HSE06 gives BaSr3Ti2O8 (space group P4mm) a calculated least direct gap of 3.57 eV, a calculated band gap with spin-orbit coupling of 3.40 eV, a density of 5.31 g/cm³ and an energy above competing phases of 19 meV/atom.